Q: What does r2SCAN give for the bcc Mo Σ11 (332)[1-10] symmetric tilt grain boundary containing S (Γ = 1/0.93 atoms/nm²) (remark: not checked against measurements)?
A: The solute segregation energy at the as-cleaved fracture surface, no redistribution to more stable sites, relative to a substitutional site in bulk Mo (negative means attraction to the surface) is -4.50 eV.

Q: What does r2SCAN give for interfacial Ta in the Mo(110)/N-TiN(111) coincidence interface (N-terminated TiN) (A = 0.98 nm² per solute, coincidence lattice of 14:13 surface meshes, azimuthal rotation 0.8°, TiN strained by 0.2% and -2.7%) (remark: not checked against measurements; an idealized interface, with no sites tried inside the TiN; the fracture surfaces are metastable)?
A: The E_seg^FS, solute from a bulk substitutional site in Mo to the Mo fracture surface (negative = binding) is -0.06 eV.